DFT results

Sr2MnPt3Ga4 in P-4m2 | r2SCAN | Bader volume averaged over Sr sites: 17.9 Å^3 | Bader volume averaged over Mn sites: 15.7 Å^3 | Bader volume averaged over Pt sites: 27.1 Å^3 | Bader volume averaged over Ga sites: 16.5 Å^3
Mg5P8 in C2/m | r2SCAN | C11: 136 GPa | C12: 35.6 GPa | C13: 30.5 GPa | C22: 134 GPa | C23: 26.8 GPa | C33: 146 GPa
C12H28Cl2CuN4O2 in P-1 | r2SCAN+rVV10 | number of 2p electrons per nitrogen atom in filled states: 3.7 | VBM-referenced center of mass of the occupied N 2p partial DOS: -5.47 eV | number of 1s electrons per hydrogen atom in filled states: 0.7 | VBM-referenced center of mass of the occupied H 1s partial DOS: -5.87 eV | number of 3d electrons per copper atom in filled states: 9.3 | VBM-referenced center of mass of the occupied Cu 3d partial DOS: -2.29 eV
HoCrO4Br in C2/m | r2SCAN shifted to the HSE06 gap | n (E ∥ b, λ = 589 nm): 2.33 | RI at 589 nm (3° from the c axis): 2.40 | refractive index at 589 nm nearly parallel to a*: 2.57
Na3Sr3AlSb4 in P63mc, Sb-121 Mossbauer data | r2SCAN+rVV10 | average Mössbauer isomer shift (IS) referenced to InSb: 1.30 mm/s
Sc2Ni5GaB2 in P4/mbm | r2SCAN | perceptual lightness L*: 73 | CIELAB a*: 3 | b* value: 5 | C*: 5
Pd2Pt5Ga in Pbam | r2SCAN | magnitude of the Ga quadrupole coupling constant: 11.0 MHz | highest NQR transition frequency for Ga: 5.83 MHz
TiSnO4 in Cm | r2SCAN | band gap pressure coefficient: 3.8 meV/GPa | calculated volumetric deformation potential of the energy gap: -0.74 eV | calculated direct band gap deformation potential ∂E_g,dir/∂ln V: -0.74 eV | inverse volume compressibility: 192 GPa
Mg2CuAg in P4/mmm | r2SCAN | unscreened Drude ħω_p: 8.35 eV | minimum unscreened plasma energy over polarizations: 8.23 eV | lowest-energy plasmon: 9.52 eV | plasmonic quality factor −ε_1/ε_2 at 633 nm: 0.62 | total solar absorptance of an opaque surface: 18 % | luminous transmittance of a 10 nm thick film: 20 %
HfNiIrZn in I-4m2 | r2SCAN | Fermi-level density of states: 0.29 per eV per atom
K3Ac2PuO6 in C2/m | r2SCAN | electron band mass: 1.10 mₑ
Rb2LiLuSb2 in Ibam | r2SCAN+rVV10 | first-neighbor distance r(Lu–Sb): 2.95 Å | first-neighbor distance r(Li–Sb): 3.01 Å | first-neighbor distance r(Rb–Sb): 3.68 Å
Sc4Pd3Sn in R-3m | r2SCAN | V_zz at the Sn nucleus: -2.74 ×10²¹ V/m² | EFG asymmetry parameter η at the Sn site: 0.00
Ba2CuTe2F2 in P-4m2 | r2SCAN+rVV10 | absorption cross section per particle volume (C_abs/V) for a small sphere immersed in water, 400 to 700 nm: 4.8 μm²/μm³ | absorption cross section per particle volume (C_abs/V) for a small sphere immersed in water, 700 to 1350 nm: 5.9 μm²/μm³
Ca3Ru2Ga9 in Immm | r2SCAN | ρλ figure of merit along the worst transport axis: 28.2 ×10⁻¹⁶ Ω m²
LaYSbTe in R3m | r2SCAN+rVV10 | Fermi-level DOS projected onto Te 5p orbitals (per eV per Te atom): 0.071